{"formula": "tetragonal BaPdZn₆", "sg": "P4/mmm", "xc": "r²SCAN", "small-sphere absorption in water over the 400–700 nm range [μm²/μm³]": 18, "small-sphere absorption in water over the 700–1350 nm range [μm²/μm³]": 3.2}
{"formula": "tetragonal LaPd₂In₂", "sg": "I4/mmm", "xc": "r²SCAN", "small-sphere absorption in water over the 400–700 nm range [μm²/μm³]": 26, "small-sphere absorption in water over the 700–1350 nm range [μm²/μm³]": 5.3}
{"formula": "hexagonal SrPdAg₄", "sg": "P6̄m2", "xc": "r²SCAN", "small-sphere absorption in water over the 400–700 nm range [μm²/μm³]": 35, "small-sphere absorption in water over the 700–1350 nm range [μm²/μm³]": 4.1}
{"formula": "orthorhombic ZrNbB₄", "sg": "Immm", "xc": "r²SCAN", "small-sphere absorption in water over the 400–700 nm range [μm²/μm³]": 19, "small-sphere absorption in water over the 700–1350 nm range [μm²/μm³]": 5.0}
{"formula": "hexagonal Pa₂ZnSi₃", "sg": "P6̄m2", "xc": "r²SCAN", "small-sphere absorption in water over the 400–700 nm range [μm²/μm³]": 12, "small-sphere absorption in water over the 700–1350 nm range [μm²/μm³]": 6.5}
{"formula": "tetragonal Ni₅Cu₄", "sg": "I4/mmm", "xc": "r²SCAN", "small-sphere absorption in water over the 400–700 nm range [μm²/μm³]": 19, "small-sphere absorption in water over the 700–1350 nm range [μm²/μm³]": 3.9}
{"formula": "monoclinic ZrTe₃", "sg": "P2₁/m", "xc": "r2SCAN+rVV10", "small-sphere absorption in water over the 400–700 nm range [μm²/μm³]": 11, "small-sphere absorption in water over the 700–1350 nm range [μm²/μm³]": 4.8}
{"formula": "YRh3", "sg": "R-3m", "xc": "r²SCAN", "small-sphere absorption in water over the 400–700 nm range [μm²/μm³]": 12, "small-sphere absorption in water over the 700–1350 nm range [μm²/μm³]": 3.2}